Calculated properties

InScZnO4 in R3m by MACE-MPA-0+D3(BJ) (machine-learned potential) -> softest optical mode frequency at q = 0 (negative if unstable) 76.87 1/cm
tetragonal ordered Ga$_{0.25}$Al$_{0.75}$N in P$\bar{4}$m2, #115 by DFT-PBEsol -> softest optical mode frequency at q = 0 (negative if unstable) 181.6 1/cm
tetragonal LaH$_{2}$F in P4/mmm, #123 by DFT-PBE -> softest optical mode frequency at q = 0 (negative if unstable) -266.4 1/cm
palmierite-type V$_{2}$Sr$_{3}$O$_{8}$, -1.2% axial strain in the [0001] direction by DFT-PBEsol -> softest optical mode frequency at q = 0 (negative if unstable) -80.41 1/cm, one-third of the trace of the high-frequency dielectric tensor 3.918, mean long-wavelength refractive index 1.979, extraordinary minus ordinary refractive index 0.014